{"formula": "Ba3S2Se4Sr3", "sg": "#5", "xc": "HISS", "hole mass (harmonic mean over directions) [m_e]": 0.567, "shear modulus (Hill average) [GPa]": 27.52, "Young's modulus (Hill average) [GPa]": 68.46, "highest zone-centre vibration of the computed cell [cm⁻¹]": 203.6, "energy of mixing from Ba3SSe2 and Sr3SSe2 in the Immm structure [meV/atom]": 16.34, "Poisson's ratio (Hill average)": 0.244}
{"formula": "BrGa2IS2", "sg": "#25", "xc": "r2SCAN+rVV10", "remark": "doubtful", "hole mass (harmonic mean over directions) [m_e]": 0.467}
{"formula": "CuScSe2", "sg": "#164", "xc": "r2SCAN", "hole mass (harmonic mean over directions) [m_e]": 0.289}
{"formula": "AsKTe2", "sg": "#160", "xc": "PBEsol", "hole mass (harmonic mean over directions) [m_e]": 0.729, "shear modulus (Hill average) [GPa]": 18.15, "Young's modulus (Hill average) [GPa]": 45.99, "elastic constant C11 [GPa]": 58.51, "elastic constant C12 [GPa]": 20.88}
{"formula": "BKLi2N2", "sg": "#139", "xc": "r2SCAN", "hole mass (harmonic mean over directions) [m_e]": 1.264}
{"formula": "KZnSH", "sg": "R-3m", "xc": "r2SCAN", "hole mass (harmonic mean over directions) [m_e]": 0.819}
{"formula": "CsORb", "sg": "#216", "xc": "MVS", "hole mass (harmonic mean over directions) [m_e]": 2.842, "median energy of the optical transitions [eV]": 6.931}
{"formula": "B2CdO3S3Zr", "sg": "#1", "xc": "r2SCAN+D3(BJ)", "hole mass (harmonic mean over directions) [m_e]": 1.915}